First-principles data

r²SCAN gives monoclinic TiSn₄Se₁₀ (space group C2/m, monoclinic) (remark: doubtful: it includes the strain energy of another functional's geometry) an E_form of -0.57 eV atom⁻¹.
MACE-MPA-0 (machine-learned potential) predicts that tetragonal TiVC (space group I4̄m2, tetragonal) has an E_form of -0.52 eV atom⁻¹.
optB86b-vdW gives tetragonal Ca₅Se₄Te (space group I4/m, tetragonal) (remark: doubtful: it includes the strain energy of another functional's geometry) an E_form of -2.02 eV atom⁻¹.
LDA gives orthorhombic Ti₃B₄ (space group Immm, orthorhombic) (remark: doubtful: it includes the strain energy of another functional's geometry) an E_form of -0.99 eV atom⁻¹.
r2SCAN+SOC predicts that CaRhZn2 (space group Cmcm) has an E_form of -0.44 eV atom⁻¹.
HSE06 predicts that Ca2CuNiSi4 (space group Imm2) has an E_form of -0.40 eV atom⁻¹.
HSE06 gives monoclinic Fe₅Ga (space group C2/m, monoclinic) (remark: doubtful: it includes the strain energy of another functional's geometry) an E_form of -0.08 eV atom⁻¹.
PBEsol predicts that Cu4Zn2SnGeSe8 (space group Amm2) has an E_form of -0.35 eV atom⁻¹.
HSE06 gives trigonal MgLaNi₂Si₂ (space group P3̄m1, trigonal) (remark: doubtful: it includes the strain energy of another functional's geometry) an E_form of -0.65 eV atom⁻¹.
PBEsol predicts that SrTiSn3 (space group P63/mmc) has an E_form of -0.47 eV atom⁻¹.
LDA predicts that monoclinic HgIn₂PbBr₄ (space group C2/m, monoclinic) (remark: doubtful: it relaxed to a cell whose proportions differ from the given one's by over 8%) has an E_form of -0.93 eV atom⁻¹.
WC gives orthorhombic CaZnSe₂ (space group Cmmm, orthorhombic) an E_form of -1.14 eV atom⁻¹.